Computed values

LAK on r2SCAN geometries run on amorphous In2O3, In atom (neighbours O at 2.12, 2.12, 2.14, 2.20, 2.25 and 2.38 Å; nearest metal In at 3.32 Å; 2.42 Å from the defect) at interstitial H (charge +1; as a hydroxyl; nearest metals In at 2.4 Å, In at 2.6 Å, In at 2.7 Å, In at 2.9 Å and In at 3.0 Å) (remark: such values missed their lab check, which had only other elements; a learned potential made the glass) finished: C_Q(¹¹⁵In) = 174 MHz, EFG asymmetry parameter η = 0.53
LAK on r2SCAN geometries run on amorphous In-Ga-Zn oxide (In:Ga:Zn = 2:1:3), In atom (bonded to 6 O; 3.21 Å from the defect) at interstitial H (charge -1; as H on metal; nearest metals Zn at 1.6 Å, Zn at 1.7 Å, Zn at 2.8 Å, Zn at 2.8 Å and Ga at 3.0 Å) (remark: such values missed their lab check, which had only other elements; a learned potential made the glass; usually not the lowest form at this charge) finished: C_Q(¹¹⁵In) = 149 MHz
HSE06 on r2SCAN geometries run on amorphous oxide of In and Zn in the atomic ratio 5:1, In atom (bonded to 5 O; 3.47 Å from the defect) at an O vacancy (charge 0; the missing O was bonded to 3 In and 1 Zn; nearest metals In at 2.0 Å, In at 2.2 Å, In at 2.5 Å, Zn at 3.3 Å and In at 3.5 Å) (remark: such values missed their lab check, which had only other elements; a learned potential made the glass; it may ionize in a larger cell) finished: C_Q(¹¹⁵In) = 294 MHz
LAK on r2SCAN geometries run on amorphous oxide of In and Zn in the atomic ratio 2:1, In atom (bonded to 6 O; 2.73 Å from the defect) at interstitial H (charge -1; as a hydroxyl; nearest metals In at 2.4 Å, In at 2.7 Å, In at 2.7 Å, In at 3.3 Å and In at 3.4 Å) (remark: such values missed their lab check, which had only other elements; a learned potential made the glass; it may ionize in a larger cell; metals trap two of the electrons, and in HSE06 such forms are almost never as stable as charge +1; the sign means little, as η is near 1) finished: C_Q(¹¹⁵In) = -173 MHz
HSE06 on r2SCAN geometries run on amorphous In-Ga oxide (In:Ga = 3:1), In atom (neighbours O at 2.12, 2.12, 2.14, 2.14 and 2.18 Å; nearest metal Ga at 3.27 Å; 2.84 Å from the defect) at interstitial H (charge +1; as a hydroxyl; nearest metals In at 2.4 Å, In at 2.6 Å, Ga at 2.8 Å, In at 2.8 Å and In at 3.0 Å) (remark: such values missed their lab check, which had only other elements; a learned potential made the glass; includes a lasting rearrangement of the glass) finished: C_Q(¹¹⁵In) = 293 MHz, EFG asymmetry parameter η = 0.29
HSE06 on r2SCAN geometries run on amorphous In-Ga-Zn-O (In:Ga:Zn = 2:3:1), In atom (bonded to 4 O and 1 H; to 4 O without the defect; 2.02 Å from the defect) at interstitial H (charge -1; as H on metal; nearest metals In at 2.0 Å, In at 2.0 Å, Ga at 2.6 Å, Zn at 3.2 Å and In at 3.3 Å) (remark: such values missed their lab check, which had only other elements; a learned potential made the glass; usually not the lowest form at this charge) finished: C_Q(¹¹⁵In) = -289 MHz